Simulation summary

r2SCAN run on chalcopyrite BCuS2 finished: 3d orbital population per Cu atom (occupied states) = 9.8, DOS-weighted average of E − E_VBM over occupied Cu 3d states = -2.11 eV, 2p orbital population per B atom (occupied states) = 2.3, 3p orbital population per S atom (occupied states) = 4.5, DOS-weighted average of E − E_VBM over occupied S 3p states = -4.92 eV
r2SCAN run on NaCu2HgF8 [I422] finished: 3d orbital population per Cu atom (occupied states) = 9.0, band center ε_3d − EF of occupied Cu states = -2.43 eV, 5d orbital population per Hg atom (occupied states) = 9.9, band center ε_5d − EF of occupied Hg states = -4.44 eV, 2p orbital population per F atom (occupied states) = 5.7, band center ε_2p − EF of occupied F states = -3.58 eV
r2SCAN+rVV10 run on Ba2H2Po [I4/mmm, tetragonal] finished: 5p orbital population per Ba atom (occupied states) = 6.0, DOS-weighted average of E − E_VBM over occupied Ba 5p states = -12.62 eV, 1s orbital population per H atom (occupied states) = 1.6, DOS-weighted average of E − E_VBM over occupied H 1s states = -1.96 eV, 6p orbital population per Po atom (occupied states) = 5.4, DOS-weighted average of E − E_VBM over occupied Po 6p states = -0.96 eV
r2SCAN+rVV10 run on Ge2SnTe3Y6 [C2/m, monoclinic] finished: 4d orbital population per Y atom (occupied states) = 2.0, band center ε_4d − EF of occupied Y states = -2.39 eV, 5s orbital population per Sn atom (occupied states) = 1.4, band center ε_5s − EF of occupied Sn states = -7.00 eV, 5p orbital population per Sn atom (occupied states) = 3.2, band center ε_5p − EF of occupied Sn states = -1.31 eV
r2SCAN run on InPt2ScSr [I-4m2, tetragonal] finished: 3d orbital population per Sc atom (occupied states) = 1.8, band center ε_3d − EF of occupied Sc states = -2.48 eV, 5d orbital population per Pt atom (occupied states) = 9.1, band center ε_5d − EF of occupied Pt states = -3.43 eV, 5s orbital population per In atom (occupied states) = 1.3, band center ε_5s − EF of occupied In states = -6.06 eV
r2SCAN run on B4Fe4ScY [P4/mmm, tetragonal] finished: 2p orbital population per B atom (occupied states) = 2.7, band center ε_2p − EF of occupied B states = -3.36 eV
r2SCAN run on CuGa3Y2 [P3m1, trigonal] finished: 4p orbital population per Ga atom (occupied states) = 2.4, band center ε_4p − EF of occupied Ga states = -2.70 eV
r2SCAN run on Nb2V3Si [R-3m] finished: 4d orbital population per Nb atom (occupied states) = 4.3, band center ε_4d − EF of occupied Nb states = -1.79 eV, 3d orbital population per V atom (occupied states) = 4.0, band center ε_3d − EF of occupied V states = -1.52 eV, 3p orbital population per Si atom (occupied states) = 3.0, band center ε_3p − EF of occupied Si states = -3.63 eV
r2SCAN run on Na2O20P4U3 [P-1, triclinic] finished: 2p orbital population per O atom (occupied states) = 4.8, DOS-weighted average of E − E_VBM over occupied O 2p states = -2.62 eV
r2SCAN run on Hf3MoB4 [Pm] finished: 5d orbital population per Hf atom (occupied states) = 3.0, band center ε_5d − EF of occupied Hf states = -2.52 eV, 4d orbital population per Mo atom (occupied states) = 5.1, band center ε_4d − EF of occupied Mo states = -2.47 eV, 2p orbital population per B atom (occupied states) = 2.5, band center ε_2p − EF of occupied B states = -3.70 eV
r2SCAN run on PtTiZr [Imma, orthorhombic] finished: 4d orbital population per Zr atom (occupied states) = 3.1, band center ε_4d − EF of occupied Zr states = -1.83 eV, 3d orbital population per Ti atom (occupied states) = 2.9, band center ε_3d − EF of occupied Ti states = -1.78 eV, 5d orbital population per Pt atom (occupied states) = 8.8, band center ε_5d − EF of occupied Pt states = -4.37 eV
r2SCAN run on CCrFe2Sn [C2/m, monoclinic] finished: 5p orbital population per Sn atom (occupied states) = 3.1, band center ε_5p − EF of occupied Sn states = -3.93 eV, 2p orbital population per C atom (occupied states) = 3.5, band center ε_2p − EF of occupied C states = -4.89 eV
r2SCAN run on ClLa3O8Si2 [C2/c, monoclinic] finished: 2p orbital population per O atom (occupied states) = 5.0, DOS-weighted average of E − E_VBM over occupied O 2p states = -1.82 eV, 3p orbital population per Cl atom (occupied states) = 5.4, DOS-weighted average of E − E_VBM over occupied Cl 3p states = -1.44 eV
r2SCAN run on AuLa4Pt3 [Pmm2, orthorhombic] finished: 5d orbital population per La atom (occupied states) = 2.1, band center ε_5d − EF of occupied La states = -2.56 eV, 4f orbital population per La atom (occupied states) = 0.2, band center ε_4f − EF of occupied La states = -2.42 eV, 5d orbital population per Pt atom (occupied states) = 8.9, band center ε_5d − EF of occupied Pt states = -3.32 eV
r2SCAN run on Hf4N3Zn [P63/mmc, hexagonal] finished: 3d orbital population per Zn atom (occupied states) = 9.9, band center ε_3d − EF of occupied Zn states = -6.88 eV, 5d orbital population per Hf atom (occupied states) = 2.7, band center ε_5d − EF of occupied Hf states = -3.60 eV, 2p orbital population per N atom (occupied states) = 4.1, band center ε_2p − EF of occupied N states = -5.82 eV
r2SCAN run on Ba2C2F3O6Y [Pbcn, orthorhombic] finished: 5p orbital population per Ba atom (occupied states) = 5.9, DOS-weighted average of E − E_VBM over occupied Ba 5p states = -10.21 eV, 4d orbital population per Y atom (occupied states) = 1.1, DOS-weighted average of E − E_VBM over occupied Y 4d states = -3.47 eV, 2p orbital population per C atom (occupied states) = 1.4, DOS-weighted average of E − E_VBM over occupied C 2p states = -5.60 eV